HSE06 predicts that a substitutional vanadium impurity at the Sn site in SnAg<sub>2</sub>Te<sub>2</sub>Se [Cmc2<sub>1</sub>, no. 36] has a transition level ε(0/1-) measured from the VBM of 0.14 eV and a transition level ε(0/1-) measured down from the CBM of 0.40 eV.
r²SCAN with HSE06 band edges gives a substitutional Fe impurity at the Ge site in barium tetragermanate [P321, no. 150] (site 1a at 0 0 0) (remark: further charges may be stable) a transition level ε(1+/0) measured from the VBM of 1.91 eV, a transition level ε(1+/0) measured down from the CBM of 3.29 eV, a transition level ε(0/1-) measured from the VBM of 2.46 eV and a transition level ε(0/1-) measured down from the CBM of 2.74 eV.
HSE06 predicts that Pr on Pm's site in Cs3Pr2PmS6 [C2/m] (remark: 4f levels left out) has a transition level ε(2+/0) measured from the VBM of 0.15 eV and a transition level ε(2+/0) measured down from the CBM of 2.85 eV.
HSE06 predicts that a substitutional Li impurity at the Sr site in Zn<sub>2</sub>SrAs<sub>2</sub> [P-3m1, no. 164] has a transition level ε(0/1-) measured from the VBM of 0.01 eV and a transition level ε(0/1-) measured down from the CBM of 1.13 eV.
r²SCAN predicts that a complex of the O self-interstitial and the O self-interstitial in IGZO [P2/m, no. 10] (an ordered alloy) (remark: O_i–O_i(-4) may not be converged; at or just beyond a band edge in HSE06) has a transition level ε(2-/4-) measured from the VBM of 2.00 eV.
r²SCAN with HSE06 band edges gives a H interstitial in ordered BeTe<sub>0.5</sub>Se<sub>0.5</sub> [I-42d, no. 122] a transition level ε(1+/1-) measured from the VBM of 1.11 eV and a transition level ε(1+/1-) measured down from the CBM of 1.84 eV.
HSE06 gives the Cd vacancy in ordered Cd<sub>0.2</sub>Zn<sub>0.8</sub>Se [R3m, no. 160] a transition level ε(1-/2-) measured from the VBM of 0.94 eV and a transition level ε(1-/2-) measured down from the CBM of 0.97 eV.
HSE06 predicts that the Sb self-interstitial in ordered In<sub>0.25</sub>Al<sub>0.75</sub>Sb [P-43m, no. 215] (remark: further charges may be stable) has a transition level ε(1+/1-) measured from the VBM of 0.98 eV and a transition level ε(1+/1-) measured down from the CBM of 0.53 eV.
r²SCAN with HSE06 band edges predicts that Au vacancy in Y3Au3Sb4 [I-43d] has a transition level ε(0/1-) measured from the VBM of 0.01 eV and a transition level ε(0/1-) measured down from the CBM of 0.96 eV.
r²SCAN with HSE06 band edges predicts that a substitutional Mg impurity at the Ga site in Ga<sub>2</sub>InN<sub>3</sub> [Cmc2<sub>1</sub>, no. 36] (remark: further charges may be stable) has a transition level ε(0/1-) measured from the VBM of 0.14 eV and a transition level ε(0/1-) measured down from the CBM of 2.03 eV.
r²SCAN+rVV10 with HSE06 band edges predicts that a substitutional Cl impurity at the Se site in palladium diselenide [P2<sub>1</sub>/c, no. 14] (remark: further charges may be stable) has a transition level ε(0/1-) measured from the VBM of 0.71 eV and a transition level ε(0/1-) measured down from the CBM of 0.33 eV.
r²SCAN+rVV10 with HSE06 band edges gives a substitutional Li impurity at the Cd site in ordered Hg<sub>0.25</sub>Cd<sub>0.75</sub>Te [P-4m2, no. 115] (site 1d at 0 0 0.5) a transition level ε(0/1-) measured from the VBM of 0.03 eV and a transition level ε(0/1-) measured down from the CBM of 1.08 eV.
r²SCAN with HSE06 band edges predicts that a substitutional F impurity at the O site in Pt<sub>2</sub>PdMgO<sub>6</sub> [Cmmm, no. 65] (site 4j at 0 0.15 0.5) (remark: further charges may be stable) has a transition level ε(1+/0) measured from the VBM of 1.37 eV and a transition level ε(1+/0) measured down from the CBM of 0.80 eV.
DD-RSH-CAM predicts that Si on Ga's site in InGa3N4 [P3m1] (site 1b at 1/3 2/3 0.74) has a transition level ε(1+/0) measured from the VBM of 2.07 eV and a transition level ε(1+/0) measured down from the CBM of 0.02 eV.
r²SCAN with HSE06 band edges predicts that the Sn vacancy in Sn<sub>7</sub>TiO<sub>16</sub> [Immm, no. 71] (site 4i at 0 0 0.25) has a transition level ε(3-/4-) measured from the VBM of 2.07 eV and a transition level ε(3-/4-) measured down from the CBM of 1.32 eV.
PBE0 gives a complex of a substitutional Ti impurity at the Al site and a H interstitial in 2H-aluminum nitride a transition level ε(2+/0) measured from the VBM of 2.65 eV, a transition level ε(0/1-) measured from the VBM of 4.54 eV and a transition level ε(1-/2-) measured from the VBM of 5.97 eV.
r²SCAN with HSE06 band edges gives a substitutional C impurity at the Sb site in Pt<sub>4</sub>ZrHf<sub>2</sub>Sb<sub>4</sub> [I-42m, no. 121] (site 4e at 0 0 0.27) a transition level ε(1+/0) measured from the VBM of 0.40 eV, a transition level ε(1+/0) measured down from the CBM of 1.06 eV, a transition level ε(0/1-) measured from the VBM of 0.66 eV and a transition level ε(0/1-) measured down from the CBM of 0.81 eV.
HSE06 gives the Ge vacancy in InAgGeTe<sub>4</sub> [I-4, no. 82] (remark: further charges may be stable) a transition level ε(2+/0) measured from the VBM of 0.54 eV, a transition level ε(2+/0) measured down from the CBM of 0.81 eV, a transition level ε(0/1-) measured from the VBM of 0.85 eV, a transition level ε(0/1-) measured down from the CBM of 0.50 eV, a transition level ε(1-/2-) measured from the VBM of 0.94 eV and a transition level ε(1-/2-) measured down from the CBM of 0.40 eV.
r²SCAN with HSE06 band edges predicts that Al on Si's site in BeCdSi2P4 [I-4] (site 2b at 0 0 0.5) has a transition level ε(0/1-) measured from the VBM of 0.16 eV and a transition level ε(0/1-) measured down from the CBM of 1.90 eV.
HSE06 predicts that P on Si's site in TiSi2O6 [C2/c] has a transition level ε(1+/0) measured from the VBM of 4.01 eV and a transition level ε(1+/0) measured down from the CBM of 1.20 eV.
r²SCAN predicts that a complex of P at a substitutional site and the C self-interstitial in cubic diamond (carbon) (remark: P_C–C_i(+1) is lower with its parts further apart) has a transition level ε(2+/1+) measured from the VBM of -0.42 eV.
r²SCAN+rVV10 with HSE06 band edges gives P on S's site in KDyS2 [R-3m] (remark: 4f levels left out) a transition level ε(0/1-) measured from the VBM of 1.28 eV and a transition level ε(0/1-) measured down from the CBM of 1.93 eV.
DD-RSH-CAM predicts that the P vacancy in chalcopyrite Ga<sub>0.5</sub>Al<sub>0.5</sub>P (remark: further charges may be stable) has a transition level ε(3+/1+) measured from the VBM of 0.36 eV, a transition level ε(3+/1+) measured down from the CBM of 2.04 eV, a transition level ε(1+/1-) measured from the VBM of 1.55 eV and a transition level ε(1+/1-) measured down from the CBM of 0.85 eV.
HSE06 gives a H interstitial in MgNa<sub>4</sub>TeO<sub>6</sub> [C2, no. 5] a transition level ε(1+/0) measured from the VBM of 3.66 eV, a transition level ε(1+/0) measured down from the CBM of 0.94 eV, a transition level ε(0/1-) measured from the VBM of 3.76 eV and a transition level ε(0/1-) measured down from the CBM of 0.84 eV.